Computed values

At the HSE06+rVV10 on r2SCAN+rVV10 geometries level, one Mn atom on free-standing pristine monolayer 1T-TiS2 (remark: not checked against measurements) shows a barrier to cross the sheet from its landing position of 2.35 eV.
At the LAK on r2SCAN geometries level, an O atom (bonded to 2 In and 1 Ga; 3.41 Å from the defect) at interstitial H (charge -1; as H on metal; nearest metals Ga at 1.5 Å, Ga at 3.0 Å, In at 3.0 Å, Ga at 3.1 Å and Ga at 3.2 Å) in non-crystalline In-Ga oxide of metal composition In:Ga = 3:1 (remark: such values missed their lab check; a learned potential made the glass; usually not the lowest form at this charge; the sign means little, as η is near 1) shows an electric quadrupole coupling constant C_Q of the O-17 nucleus of 1.13 MHz.
According to DFT-r2SCAN, the Σ17 (410)[001] symmetric tilt grain boundary in fluorite NiSi2 (remark: a lower structure may exist) has a largest interstitial void radius, measured to the nearest nucleus of 2.57 Å.
At the DD-PBE0 level, F on O's site in amorphous In-Ga-Zn oxide (In:Ga:Zn = 2:1:3) (at an O site originally bonded to In at 2.15 Å, In at 2.18 Å, In at 2.22 Å, In at 2.28 Å) (remark: a learned potential made the glass; not checked against measurements; one site in one model) shows a ΔE_rxn of O vacancy filling (½F2 reference, charge +2 → +1, E_F = E_C, negative when favored) of -4.27 eV.